First-principles data

Y₂GeS (R3̄m, no. 166); HSEsol; calculated bandgap energy 0.00 eV
ZnTiTeO6 (P312); HSE; calculated bandgap energy 3.78 eV
AgAlSiS4 (I-4), +1% biaxial strain in the (001) plane, other dimensions held; HSE; calculated bandgap energy 3.96 eV
aluminium nitride (R3m, no. 160); LAK; calculated bandgap energy 4.91 eV; vs experiment: AlN (wurtzite, P63mc): band gap 6.2 eV (298 K)
Ti3WC4 (R-3m); r²SCAN; calculated bandgap energy 0.00 eV
InMnAgS₃ (P1, no. 1), +2% equibiaxial strain in (001), other strain components zero; HSE; calculated bandgap energy 1.64 eV
Mg₄PbTe₂SSe₂ (Cm, no. 8); SOGGA; calculated bandgap energy 1.27 eV
In4S3 (R-3m); HSE; calculated bandgap energy 0.00 eV
BeTe (F-43m), +1% uniaxial strain along [001]; HSE; calculated bandgap energy 2.67 eV; vs experiment: unstrained BeTe (zinc blende, F-43m): band gap 2.8 eV (300 K, indirect, optical reflection)
Al₄RhCu₃ (Cmmm, no. 65); DFT-LDA; calculated bandgap energy 0.00 eV
Au₃Sr₂Si (R3̄m, no. 166); HSE; calculated bandgap energy 0.00 eV
VIrCo (P63/mmc), +1.5% biaxial strain in the (0001) plane, other dimensions held; DFT-LDA; calculated bandgap energy 0.00 eV